First-principles data

monoclinic NiAu (#12)
functional: EAM (force field)
volume: 14 Å³/atom

CuSb2GaSe5 (P3m1), sheet, 2 layers
functional: DFT (PBE)
remark: doubtful
work function: 4.5 eV

orthorhombic AlCu (#59)
functional: r2SCAN meta-GGA
density of states within about 0.2 eV of the Fermi level: 0.229 states/eV per atom
mean Fermi velocity: 8.924 10⁵ m/s

(11-20)-oriented hexagonal HfWN2 surface (#187), 7.3 Å thick layer
functional: r2SCAN meta-GGA
work function: 4.3 eV